Compound; Space group; Case; Theory; Remark; Result; expt.
Sn3Zn2O8; #12; at 1.5 GPa; PBE+D3(BJ); -; CBM effective mass 0.21 m0; -
VPbGd3O8; #63; -; PBE+U; -; largest single-site spin moment (m_max) 6.840 μ_B; -
InBAl2N4; P3m1; -; PET-MAD-S 1.6 (machine-learned potential); -; formation enthalpy -0.80 eV/atom; -
3C-silicon carbide; #216; +0.5% biaxial strain in the (111) plane; PET-OMat-S (machine-learned potential); -; minimum optical phonon frequency ω_min at the Γ point (imaginary modes negative) 767.1 cm⁻¹; -
gallium antimonide; #186; on the lattice of InSb; hybrid DFT (HSE06); -; computed VBM–CBM gap 0.00 eV; unstrained GaSb (phase not stated): band gap 0.7 eV (direct, Γ15v-Γ1c transition)
CuMg; Pm-3m; +2.25% shear strain between [001] and [110]; r2SCAN+D3(BJ); -; "density of states within about 0.2 eV of the Fermi energy 0.273 states/eV per atom; average vF 12.10 10⁵ m/s; strain energy Es 1.514 meV/atom; shearing stress 1.508 GPa"; -
BST50; #38; +3% biaxial strain in the (001) plane; DFT-PBE; -; cell volume per atom 13.2 Å³/atom; -
ordered Ge0.3Si0.7; #160; +3% biaxial strain in the (0001) plane; Tersoff (force field); -; "strain energy Es 22.90 meV/atom; average in-plane stress (tensile positive) 5.638 GPa"; -
SnWO5; Pm; +1.8% shear strain between [100] and [010]; DFT (LDA); doubtful: the cells may differ in a second way, such as a distortion that only some of them made, so their differences needn't come from the stated change; computed VBM–CBM gap 0.57 eV; -
YNa5Se2S2; #4; -; DFT-PBEsol; -; "density ρ 2.839 g/cm³; average nearest-neighbor distance 2.739 Å; a 6.631 Å; unit cell dimension b 9.286 Å; length of lattice vector c 8.091 Å; angle between the a and c axes of the conventional cell 90.00 degrees"; -
W2ZnCdO8; #3; +0.8% uniaxial strain along [001]; DFT-PBE; doubtful; CBM effective mass 1.87 m0; -
AlCoTa; #65; at 1.5 GPa; DFT-PBEsol; -; density of states within about 0.2 eV of the Fermi energy 0.783 states/eV per atom; -